Computed values

Task: estimate the ωB97M-V//ωB97X-D3(BJ) result for gas-phase protolytic ligand exchange between IrF6 and HN(CH3)2 forming Ir(N(CH3)2)F5 and HF.
Answer: Eckart tunneling factor at the highest transition state (100 °C, quartet path) 1, Eckart tunneling factor at the highest transition state (200 °C, quartet path) 1, Eckart tunneling factor at the highest transition state (300 °C, quartet path) 1 and Eckart tunneling factor at the highest transition state (400 °C, quartet path) 1

Task: estimate the ωB97M-V//ωB97X-D3(BJ) result for the gas-phase abstraction Ir(EtCp)(cod) + OH → Ir(cyclo[CH2CH2CHCHCH2CHCHCH])(EtCp) + H2O (cod: 1,5-cyclooctadiene).
Answer: Eckart κ(T) for the highest transition state at T = 100 °C 1, Eckart κ(T) for the highest transition state at T = 200 °C 1, Eckart κ(T) for the highest transition state at T = 300 °C 1 and Eckart κ(T) for the highest transition state at T = 400 °C 1

Q: What does ωB97M-V//ωB97X-D3(BJ) give for the gas-phase oxidative addition NbCp(CO)3 + H2 → NbH2Cp(CO)3?
A: The Eckart κ(T) for the highest transition state at T = 100 °C is 1, the Eckart κ(T) for the highest transition state at T = 200 °C is 1, the Eckart κ(T) for the highest transition state at T = 300 °C is 1 and the Eckart κ(T) for the highest transition state at T = 400 °C is 1.

Task: estimate the ωB97M-V//ωB97X-D3(BJ) result for the gas-phase protolysis MoOCl4 + (CH3)3CNH2 → MoO((CH3)3CNH)Cl3 + HCl.
Answer: Eckart κ(T) for the highest transition state at T = 100 °C 1.3, Eckart κ(T) for the highest transition state at T = 200 °C 1.2, Eckart κ(T) for the highest transition state at T = 300 °C 1.1 and Eckart κ(T) for the highest transition state at T = 400 °C 1.1

Task: estimate the ωB97M-V//ωB97X-D3(BJ) result for the gas-phase formation of BCl2OCH3 and HCl from BCl3 and CH3OH by protonolysis.
Answer: Eckart κ(T) for the highest transition state at T = 100 °C 2.1, Eckart κ(T) for the highest transition state at T = 200 °C 1.6, Eckart κ(T) for the highest transition state at T = 300 °C 1.4 and Eckart κ(T) for the highest transition state at T = 400 °C 1.3

Task: estimate the ωB97M-V//ωB97X-D3(BJ) result for the gas-phase addition reaction of WOCl4 with BCl3 giving W(BCl2O)Cl5.
Answer: Eckart κ(T) for the highest transition state at T = 100 °C 1, Eckart κ(T) for the highest transition state at T = 200 °C 1, Eckart κ(T) for the highest transition state at T = 300 °C 1 and Eckart κ(T) for the highest transition state at T = 400 °C 1

Task: estimate the ωB97M-V//ωB97X-D3(BJ) result for the gas-phase protolysis RhCp(CO)2 + N2H4 → Rh(NH2NH)(CO)2 + CpH.
Answer: Eckart κ(T) for the highest transition state at T = 100 °C 1, Eckart κ(T) for the highest transition state at T = 200 °C 1, Eckart κ(T) for the highest transition state at T = 300 °C 1 and Eckart κ(T) for the highest transition state at T = 400 °C 1

Task: estimate the ωB97M-V//ωB97X-D3(BJ) result for the gas-phase ligand exchange Ir(CH2CHCHCH2)Cp + AlH3 → IrH(CH2CHCHCH2) + AlH2Cp.
Answer: Eckart κ(T) for the highest transition state at T = 100 °C 1, Eckart κ(T) for the highest transition state at T = 200 °C 1, Eckart κ(T) for the highest transition state at T = 300 °C 1 and Eckart κ(T) for the highest transition state at T = 400 °C 1

Q: What does ωB97M-V//ωB97X-D3(BJ) give for the metathesis reaction ScCl3 + SiH2Cl2 → ScHCl2 + SiHCl3 in the gas phase?
A: The Eckart κ(T) for the highest transition state at T = 100 °C is 1, the Eckart κ(T) for the highest transition state at T = 200 °C is 1, the Eckart κ(T) for the highest transition state at T = 300 °C is 1 and the Eckart κ(T) for the highest transition state at T = 400 °C is 1.

Task: estimate the ωB97M-V//ωB97X-D3(BJ) result for the gas-phase reaction SiCl(CH3)3 + C6H5OH → Si(CH3)3(OC6H5) + HCl (second reactant: a molecular model of a phenolic hydroxyl; surface modeled: an oxidised carbon mask, or a resist).
Answer: Eckart κ(T) for the highest transition state at T = 100 °C 1, Eckart κ(T) for the highest transition state at T = 200 °C 1, Eckart κ(T) for the highest transition state at T = 300 °C 1 and Eckart κ(T) for the highest transition state at T = 400 °C 1

Task: estimate the ωB97M-V//ωB97X-D3(BJ) result for the gas-phase ligand exchange Ru(EtCp)2 + AlCl3 → Ru(EtCp)Cl + Al(EtCp)Cl2.
Answer: Eckart κ(T) for the highest transition state at T = 100 °C 1, Eckart κ(T) for the highest transition state at T = 200 °C 1, Eckart κ(T) for the highest transition state at T = 300 °C 1 and Eckart κ(T) for the highest transition state at T = 400 °C 1

Task: estimate the ωB97M-V//ωB97X-D3(BJ) result for the gas-phase reaction Hf(MeCp)2(CH3)2 + SiH3NHSiH3 → Hf(N(SiH3)2)(MeCp)2(CH3) + CH4 (second reactant: a molecular model of an imide bridge; surface modeled: silicon nitride).
Answer: Eckart κ(T) for the highest transition state at T = 100 °C 2.3, Eckart κ(T) for the highest transition state at T = 200 °C 1.7, Eckart κ(T) for the highest transition state at T = 300 °C 1.4 and Eckart κ(T) for the highest transition state at T = 400 °C 1.3

Q: What does ωB97M-V//ωB97X-D3(BJ) give for the gas-phase addition reaction of RuOF4 with NH3 giving Ru(NH2)(OH)F4 (remark: spin-contaminated)?
A: The κ(Eckart, 100 °C) at the highest triplet-path TS is 32, the κ(Eckart, 200 °C) at the highest triplet-path TS is 5.8, the κ(Eckart, 300 °C) at the highest triplet-path TS is 3 and the κ(Eckart, 400 °C) at the highest triplet-path TS is 2.2.

Q: What does ωB97M-V//ωB97X-D3(BJ) give for the gas-phase reaction Ru(cyclo[CHCHCHCHN])(EtCp) + SiH(NH2)3 → RuH(EtCp) + Si(NH2)3(cyclo[NCHCHCHCH]) (second reactant: a molecular model of a hydride on nitride; surface modeled: silicon nitride) (remark: another of the model's groups binds in the highest saddle, which may lie too low)?
A: The Eckart κ(T) for the highest transition state at T = 100 °C is 1, the Eckart κ(T) for the highest transition state at T = 200 °C is 1, the Eckart κ(T) for the highest transition state at T = 300 °C is 1 and the Eckart κ(T) for the highest transition state at T = 400 °C is 1.

Task: estimate the ωB97M-V//ωB97X-D3(BJ) result for the gas-phase ligand exchange Rh(C2H4)2(acac) + Al(CH3)3 → Rh(C2H4)2(CH3) + Al(acac)(CH3)2 (acac: acetylacetonate).
Answer: Eckart κ(T) for the highest transition state at T = 100 °C 1, Eckart κ(T) for the highest transition state at T = 200 °C 1, Eckart κ(T) for the highest transition state at T = 300 °C 1 and Eckart κ(T) for the highest transition state at T = 400 °C 1

Task: estimate the ωB97M-V//ωB97X-D3(BJ) result for the gas-phase reaction Si(CH3)3(OCH3) + cyclo[NHSiH2NHSiH2] → Si(CH3)3(cyclo[NSiH2NHSiH2]) + CH3OH (second reactant: a molecular model of a silazane ring of two Si; surface modeled: silicon nitride).
Answer: Eckart κ(T) for the highest transition state at T = 100 °C 1.3, Eckart κ(T) for the highest transition state at T = 200 °C 1.2, Eckart κ(T) for the highest transition state at T = 300 °C 1.1 and Eckart κ(T) for the highest transition state at T = 400 °C 1.1

Q: What does ωB97M-V//ωB97X-D3(BJ) give for the metathesis reaction WF6 + Si2H6 → WHF5 + SiH3SiH2F in the gas phase?
A: The Eckart κ(T) for the highest transition state at T = 100 °C is 1, the Eckart κ(T) for the highest transition state at T = 200 °C is 1, the Eckart κ(T) for the highest transition state at T = 300 °C is 1 and the Eckart κ(T) for the highest transition state at T = 400 °C is 1.

Task: estimate the ωB97M-V//ωB97X-D3(BJ) result for the gas-phase addition reaction of MoO2Cl2 with SiH4 giving MoH(O)(SiH3O)Cl2.
Answer: Eckart κ(T) for the highest transition state at T = 100 °C 1.1, Eckart κ(T) for the highest transition state at T = 200 °C 1.1, Eckart κ(T) for the highest transition state at T = 300 °C 1 and Eckart κ(T) for the highest transition state at T = 400 °C 1

Q: What does ωB97M-V//ωB97X-D3(BJ) give for the gas-phase oxidative addition WCp2 + H2 → WH2Cp2 (remark: spin-contaminated)?
A: The Eckart κ(T) at T = 100 °C for the highest TS of the reaction on the singlet surface is 1.1, the Eckart κ(T) at T = 200 °C for the highest TS of the reaction on the singlet surface is 1.1, the Eckart κ(T) at T = 300 °C for the highest TS of the reaction on the singlet surface is 1 and the Eckart κ(T) at T = 400 °C for the highest TS of the reaction on the singlet surface is 1.

Q: What does ωB97M-V//ωB97X-D3(BJ) give for the metathesis reaction SiHCl3 + AlI3 → SiCl3I + AlHI2 in the gas phase?
A: The Eckart κ(T) for the highest transition state at T = 100 °C is 1, the Eckart κ(T) for the highest transition state at T = 200 °C is 1, the Eckart κ(T) for the highest transition state at T = 300 °C is 1 and the Eckart κ(T) for the highest transition state at T = 400 °C is 1.

Task: estimate the ωB97M-V//ωB97X-D3(BJ) result for the homogeneous gas-phase reaction of WO2Cl2 with SiH3N(CH3)2 producing WO2(N(CH3)2)Cl with release of SiH3Cl.
Answer: Eckart κ(T) for the highest transition state at T = 100 °C 1, Eckart κ(T) for the highest transition state at T = 200 °C 1, Eckart κ(T) for the highest transition state at T = 300 °C 1 and Eckart κ(T) for the highest transition state at T = 400 °C 1

Q: What does ωB97M-V//ωB97X-D3(BJ) give for the gas-phase reaction Ru(C2H5)Cp(CO)2 + cyclo[NHSiH2NHSiH2] → Ru(cyclo[NSiH2NHSiH2])Cp(CO)2 + C2H6 (second reactant: a molecular model of a silazane ring of two Si; surface modeled: silicon nitride)?
A: The Eckart κ(T) for the highest transition state at T = 100 °C is 3.6, the Eckart κ(T) for the highest transition state at T = 200 °C is 2, the Eckart κ(T) for the highest transition state at T = 300 °C is 1.6 and the Eckart κ(T) for the highest transition state at T = 400 °C is 1.4.

Q: What does ωB97M-V//ωB97X-D3(BJ) give for the gas-phase protolysis MoO2Cl2 + HCOOH → MoO2(HCOO)Cl + HCl?
A: The Eckart κ(T) for the highest transition state at T = 100 °C is 1, the Eckart κ(T) for the highest transition state at T = 200 °C is 1, the Eckart κ(T) for the highest transition state at T = 300 °C is 1 and the Eckart κ(T) for the highest transition state at T = 400 °C is 1.

Task: estimate the ωB97M-V//ωB97X-D3(BJ) result for the gas-phase oxidative addition Ru(C2H5)Cp(CO) + H2O → RuH(C2H5)Cp(OH)(CO).
Answer: Eckart κ(T) for the highest transition state at T = 100 °C 1.9, Eckart κ(T) for the highest transition state at T = 200 °C 1.5, Eckart κ(T) for the highest transition state at T = 300 °C 1.3 and Eckart κ(T) for the highest transition state at T = 400 °C 1.2